Computed values

Q: What does r2SCAN+rVV10 give for TeS₂ in C2, no. 5?
A: The modulus of rigidity (G) is 10.8 GPa, the Young's modulus of elasticity is 27.1 GPa, the Poisson's ratio is 0.26, the D_calc is 3.94 g/cm3, the K is 13.9 GPa and the universal anisotropic index is 6.2.

Task: estimate the r2SCAN + spin-orbit coupling result for Ba2YAg5S6 in C2/m.
Answer: magnitude of the valence-band spin splitting 0.00 meV, α (VB spin splitting) 0.00 eV Å, conduction band spin-splitting energy 0.00 meV and spin-splitting coefficient αCB 0.00 eV Å

Q: What does r2SCAN give for the 119Sn Mössbauer spectrum of Cr5Rh6Sn in Immm?
A: The Sn isomer shift δ (vs. CaSnO₃ or SnO₂) is 1.46 mm/s, the electric quadrupole splitting at the tin nucleus is -0.23 mm/s, the tin electric field gradient (Vzz) is 2.57 ×10²¹ V/m² and the ηQ(Sn) is 0.60.

Q: What does r2SCAN give for Zr₃Ir₂PdZnAl₂ in Amm2, no. 38?
A: The elastic constant C11 is 177 GPa, the elastic constant C12 is 148 GPa, the elastic constant C13 is 145 GPa, the elastic constant C22 is 243 GPa, the elastic constant C23 is 112 GPa and the elastic constant C33 is 249 GPa.